Calculated properties

Crystal	Space group	Functional	Result
LaAgGaAl2	Imm2	r2SCAN	lanthanum 5d occupation number per atom 2.2; E_F-referenced center of mass of the occupied La 5d partial DOS -2.10 eV; lanthanum 4f occupation number per atom 0.1; E_F-referenced center of mass of the occupied La 4f partial DOS -1.63 eV; silver 4d occupation number per atom 9.7; E_F-referenced center of mass of the occupied Ag 4d partial DOS -5.40 eV
C15H13N3O5	P-1	r2SCAN+rVV10	carbon 2p occupation number per atom 2.7; VBM-referenced center of mass of the occupied C 2p partial DOS -5.05 eV; hydrogen 1s occupation number per atom 0.6; VBM-referenced center of mass of the occupied H 1s partial DOS -6.05 eV; oxygen 2p occupation number per atom 4.5; VBM-referenced center of mass of the occupied O 2p partial DOS -4.29 eV
Cs₅OBrCl₂	#71	r2SCAN+rVV10	chlorine 3p occupation number per atom 5.8; VBM-referenced center of mass of the occupied Cl 3p partial DOS -4.25 eV
NpY₃Cs₄Se₈	#166	r2SCAN+rVV10	cesium 5p occupation number per atom 6.0; VBM-referenced center of mass of the occupied Cs 5p partial DOS -9.48 eV; yttrium 4d occupation number per atom 1.7; neptunium 6d occupation number per atom 1.9; neptunium 5f occupation number per atom 4.2; VBM-referenced center of mass of the occupied Np 5f partial DOS -0.41 eV
La2SeS	Pmmn	r2SCAN+rVV10	lanthanum 5d occupation number per atom 2.1; lanthanum 4f occupation number per atom 0.2; E_F-referenced center of mass of the occupied La 4f partial DOS -2.33 eV; selenium 4p occupation number per atom 4.4; E_F-referenced center of mass of the occupied Se 4p partial DOS -4.40 eV; sulfur 3p occupation number per atom 4.5
AlIn₂F₅	#123	r2SCAN	indium 5s occupation number per atom 1.8; VBM-referenced center of mass of the occupied In 5s partial DOS -1.33 eV; indium 5p occupation number per atom 0.4; VBM-referenced center of mass of the occupied In 5p partial DOS -3.90 eV; aluminum 3p occupation number per atom 0.6; VBM-referenced center of mass of the occupied Al 3p partial DOS -5.58 eV
GdSi₃N₅	#19	r2SCAN	nitrogen 2p occupation number per atom 4.5; VBM-referenced center of mass of the occupied N 2p partial DOS -3.06 eV
RuCo₃Sb₈	#10	r2SCAN	cobalt 3d occupation number per atom 8.1; E_F-referenced center of mass of the occupied Co 3d partial DOS -1.69 eV; ruthenium 4d occupation number per atom 7.6; E_F-referenced center of mass of the occupied Ru 4d partial DOS -2.49 eV; antimony 5s occupation number per atom 1.7; E_F-referenced center of mass of the occupied Sb 5s partial DOS -9.47 eV